With r2SCAN+rVV10, we obtain for tetragonal (P42/nmc) Hf0.5Zr0.5O2 with Ti on 12.5% of the cation sites (clamped to the polar phase's (001) plane at -2% biaxial strain, in its own lowest orientation, one quasi-random Hf14Zr14Ti4O64 cell) (remark: the tetragonal cell is distorted, and is tetragonal only on average) a mean Bader charge on Ti atoms of 2.34 e, a mean Bader charge on Hf atoms of 2.73 e, a mean Bader charge on Zr atoms of 2.69 e and a mean Bader charge on O atoms of -1.33 e.